{"compound": "H4PPd7V3", "space_group": "Pmmm", "method": "PBEsol", "formation energy [eV/atom]": -0.20}
{"compound": "Hf2N2Se", "space_group": "Immm", "method": "r2SCAN", "remark": "without LO-TO splitting", "highest zone-center phonon frequency [cm-1]": 677}